{"formula": "LiCo2O4", "sg": "#227", "case": "j: 0.65, double counting: following, kelvin: 600", "xc": "PBEsol+DMFT at 600 K with J = 0.65 eV", "minimum of the magnetic-ion character at the VBM and at the CBM (DMFT, 0 if gapless or if the gap is set by a wide band) [%]": 0.0}